DFT results

Formula & Symmetry & System & Functional & Remark & Result \\
\hline
Co3Ru3Mo2 & P-6m2, no. 187 & - & AM05 & - & density of states within about 0.4 eV of the Fermi level 0.984 states/eV per atom \\
Mo2W3Nb & P4/mmm, no. 123 & - & SOGGA & - & density of states within about 0.4 eV of the Fermi level 0.478 states/eV per atom \\
Sc3MgN & P1, no. 1 & As_N center (site 2 of 2), 1 out of 6 & LDA & - & density of states within about 0.4 eV of the Fermi level 0.998 states/eV per atom \\
Rh2UGe2 & Cmme, no. 67 & - & SOGGA11 & not the ground state & density of states within about 0.4 eV of the Fermi level 1.623 states/eV per atom; spin polarisation near the Fermi level 58.77 %; largest spin moment on one atom 1.736 μB \\
Ag4Pd2Ni2Mg & Immm, no. 71 & - & LDA (VWN) & - & density of states within about 0.4 eV of the Fermi level 0.952 states/eV per atom \\
In3Te4 & R-3m & - & HSE12s & - & density of states within about 0.4 eV of the Fermi level 0.197 states/eV per atom \\
NbTaVC3 & P3m1, no. 156 & - & vdW-DF3-opt1 & - & density of states within about 0.4 eV of the Fermi level 0.427 states/eV per atom \\
dihafnium silicide (Hf2Si) & I4/mcm, no. 140 & Sn_Si center, 1 out of 8 & r²SCAN & - & density of states within about 0.4 eV of the Fermi level 0.401 states/eV per atom \\
PbAgCs2Cl6 & I4/m, no. 87 & S_Cl center (site 1 of 2), 1 out of 18 & r²SCAN & - & density of states within about 0.4 eV of the Fermi level 0.282 states/eV per atom \\
BaCaIrGa & R3m & neutral Ga-on-Ir antisite, 28-atom cell & PBEsol & - & density of states within about 0.4 eV of the Fermi level 0.784 states/eV per atom \\
GaTi2 & I4/mmm, no. 139 & Si_Ga center, 1 out of 9 & BEEF-vdW & - & density of states within about 0.4 eV of the Fermi level 0.895 states/eV per atom \\
InTi3 & Pm-3m, no. 221 & Va_Ti[0] center, 32 atoms per supercell & r2SCAN+SOC & - & density of states within about 0.4 eV of the Fermi level 1.254 states/eV per atom \\